DFT results

We ran HSE06 on r²SCAN geometries on a Ga atom (bonded to 4 O; 3.49 Å from the defect) at an O vacancy (charge +2; the missing O was bonded to 2 In and 2 Zn; nearest metals In at 2.4 Å, Zn at 2.4 Å, In at 2.4 Å, Zn at 2.5 Å and Zn at 3.2 Å) in amorphous InGaZnO₄ quenched at 270 K/ps (remark: such values missed their lab check; a learned potential made the glass) and found that its C_Q (e²qQ/h) of ⁷¹Ga is 22.5 MHz.